CdI2-type hafnium(IV) sulfide, nanosheet, 5-layer stack; MS2; electron affinity: 5.3 eV
CdZnS2 [P3m1], (11-20) surface, 3.9 Å film; PBEsol; ionization potential: 6.3 eV